DFT results

crystal & symmetry & case & method & remark & result \\
\hline
silicon (Si) & - & oxygen–fluorine defect pair (O_i–F_i), total spin moment of 1 μB in the 0 charge state and 0 μB in the -1 charge state, with a metastable structure in the -1 charge state & HISS & one charge is never the lowest (negative U); one charge would lose its carrier to a band; such values missed their lab check & FWHM at 0 K of the luminescence from hole capture by a centre of charge -1 0.17 eV \\
monoclinic hafnia & P21/c, no. 14 & iron interstitial, total spin moment of 3 μB in the +3 charge state and 4 μB in the +2 charge state & DD-r²SCAN & a lower electronic state was found; the host also self-traps holes; such values missed their lab check & FWHM at 0 K of the luminescence from hole capture by a centre of charge +2 0.59 eV \\
beta-silicon nitride & P63/m, no. 176 & tantalum interstitial, total spin moment of 1 μB in the 0 charge state and 0 μB in the -1 charge state, with a metastable structure in the -1 charge state & DD-r²SCAN & one charge is never the lowest (negative U); such values missed their lab check & FWHM at 0 K of the luminescence from hole capture by a centre of charge -1 0.51 eV \\
hexagonal lanthana & - & substitutional carbon impurity at the oxygen site, total spin moment of 0 μB in the +4 charge state and 1 μB in the +3 charge state, with a metastable structure in the +4 charge state & DFT-r2SCAN & one charge is never the lowest (negative U); such values missed their lab check & emission FWHM at 0 K for electron capture in charge state +4 0.47 eV \\
4H-SiC & P63mc & vanadium (V, which isn't a vacancy) on Si's site next to interstitial H, on the quasi-cubic site of Si, net spin 1 μB at charge -1 and 2 μB at charge -2 & DD-r²SCAN & such values missed their lab check & emission FWHM at 0 K for electron capture in charge state -1 0.42 eV; FWHM at 0 K of the luminescence from hole capture by a centre of charge -2 0.42 eV \\
β-gallium(III) oxide & - & vacancy–carbon defect pair (V_O–C_O), first O site 3-coordinate by Ga, mean 1.91 Å, second O site 4-coordinate by Ga, mean 2.01 Å, spin-only moments 1 μB (charge +1) and 0 μB (charge 0), charge +1 in a higher-lying local minimum & DFT-HSE06 & one charge is never the lowest (negative U); the host also self-traps holes; such values missed their lab check & FWHM at 0 K of the luminescence from hole capture by a centre of charge 0 0.51 eV \\
α-Al2O3 & R-3c & interstitial Pt, net spin 0 μB at charge +4 and 1 μB at charge +3 & DFT-r2SCAN & the same atoms are lower as another defect; an unsure charge correction; such values missed their lab check & emission FWHM at 0 K for electron capture in charge state +4 0.85 eV \\
gallium nitride (GaN) & - & nitrogen–indium defect pair (N_i–In_Ga), total spin moment of 1 μB in the +2 charge state and 2 μB in the +1 charge state & DD-r²SCAN & the pair isn't bound at some charges; such values missed their lab check & emission FWHM at 0 K for electron capture in charge state +2 0.52 eV \\
cubic diamond (carbon) & - & oxygen–beryllium defect pair (O_C–Be_C), total spin moment of 1 μB in the +1 charge state and 0 μB in the 0 charge state & HISS & such values missed their lab check & emission FWHM at 0 K for electron capture in charge state +1 0.55 eV \\
zinc-blende GaP & F-43m & Re on Ga's site, net spin 1 μB at charge +1 and 0 μB at charge 0 & DFT-r2SCAN & such values missed their lab check & emission FWHM at 0 K for electron capture in charge state +1 0.12 eV \\
gallium arsenide (GaAs) & - & substitutional iridium impurity at the gallium site, total spin moment of 2 μB in the 0 charge state and 3 μB in the -1 charge state & HISS & the spin is unsure; such values missed their lab check & emission FWHM at 0 K for electron capture in charge state 0 0.12 eV; FWHM at 0 K of the luminescence from hole capture by a centre of charge -1 0.12 eV \\
cubic Y2O3 & Ia-3 & N on O's site, net spin 1 μB at charge +4 and 2 μB at charge +3, in a metastable form at charge +3 & DFT-HSE06 & it has rearranged away from the named sites; one charge is never the lowest (negative U); a lower electronic state was found; such values missed their lab check & emission FWHM at 0 K for electron capture in charge state +4 0.49 eV \\
rutile SnO2 & P42/mnm & Mg on Sn's site, net spin 3 μB at charge +1 and 2 μB at charge 0 & HISS & the same atoms are lower as another defect; the spin is unsure; such values missed their lab check & emission FWHM at 0 K for electron capture in charge state +1 0.55 eV \\
HZO (HfZrO4) & Pc, no. 7 & oxygen interstitial, total spin moment of 1 μB in the +1 charge state and 0 μB in the 0 charge state & DD-r²SCAN & one charge is never the lowest (negative U); such values missed their lab check & emission FWHM at 0 K for electron capture in charge state +1 0.59 eV \\
α-quartz silica & P3221, no. 154 & carbon–arsenic defect pair (C_O–As_Si), total spin moment of 1 μB in the +2 charge state and 0 μB in the +1 charge state & DFT-r2SCAN & it has rearranged away from the named sites; the same atoms are lower as another defect; such values missed their lab check & emission FWHM at 0 K for electron capture in charge state +2 0.66 eV \\
wurtzite AlN & P63mc & Re on Al's site, net spin 4 μB at charge 0 and 5 μB at charge -1, in a metastable form at charge 0 & DFT-r2SCAN & such values missed their lab check & FWHM at 0 K of the luminescence from hole capture by a centre of charge -1 0.45 eV \\